{"formula": "Nb3Al3C", "sg": "Fd-3m, cubic", "xc": "r²SCAN", "spin polarisation of the current, negative for the minority spin [%]": 0.00, "lowest plasma frequency of any direction [eV]": 2.55, "highest plasma frequency of any direction [eV]": 2.55, "resistivity times mean free path [10⁻¹⁶ Ω m²]": 25.0, "resistivity times mean free path, along the best axis [10⁻¹⁶ Ω m²]": 25.0, "resistivity times mean free path, along the worst axis [10⁻¹⁶ Ω m²]": 25.0}
{"formula": "Ta4CN", "sg": "C2/m", "xc": "r²SCAN", "spin polarisation of the current, negative for the minority spin [%]": 0.00, "lowest plasma frequency of any direction [eV]": 5.21, "highest plasma frequency of any direction [eV]": 5.95, "resistivity times mean free path [10⁻¹⁶ Ω m²]": 11.4, "resistivity times mean free path, along the best axis [10⁻¹⁶ Ω m²]": 10.2, "resistivity times mean free path, along the worst axis [10⁻¹⁶ Ω m²]": 12.2}